Computed values

With r²SCAN+rVV10, we obtain for a configurationally random alloy of Hf0.481Ti0.519Se2 [#164] a volume of 23.6 Å³ per atom.